First-principles data

r2SCAN meta-GGA gives an O atom (bonded to 1 Ga and 3 Zn; 2.79 Å from the defect) at an O vacancy holding one H (charge +1; as H on metal; the missing O was bonded to 2 Ga and 1 Zn; nearest metals Ga at 1.8 Å, Ga at 2.0 Å, Zn at 2.7 Å, Zn at 2.9 Å and Zn at 3.2 Å) in InGaZnO$_{4}$ (amorphous, quench rate = 3 K/ps) (remark: such values missed their lab check; a learned potential made the glass) a ¹⁷O quadrupolar coupling constant C_Q of 2.54 MHz and an asymmetry parameter η of the electric field gradient tensor of 0.67.